Computed values

- Ge3Sb2Se2Te4 [Cm, monoclinic]: rVV10 (remark: doubtful: it relaxed to a cell whose proportions differ from the given one's by over 8%) density of states within about 0.4 eV of the Fermi energy 0.285 states/eV per atom
- Fe2Pt2PdNi3 [P4mm, tetragonal], substitutional Zn on the Ni site (next to 4 Fe, 6 Ni and 2 Pd), 1 in 12: PBEsol density of states within about 0.4 eV of the Fermi energy 0.970 states/eV per atom, degree of spin polarisation around EF -57.54 %, total spin magnetic moment of the cell 35.3 Bohr magnetons, maximum atom-resolved spin moment 3.114 Bohr magnetons
- Ti4Ru5Al [P4/mmm, tetragonal]: HSE06 density of states within about 0.4 eV of the Fermi energy 0.193 states/eV per atom, arithmetic mean of the Voigt and Reuss shear moduli 127.7 GPa, isotropic Young's modulus in the Voigt–Reuss–Hill (VRH) scheme 325.5 GPa, elastic stiffness constant C11 471.1 GPa, elastic stiffness constant C12 128.8 GPa, elastic stiffness constant C13 126.0 GPa
- SrRh2SiGe [Cmme, orthorhombic], substitutional As on the Si site, 1 in 6: r2SCAN substitutional energy 0.2 eV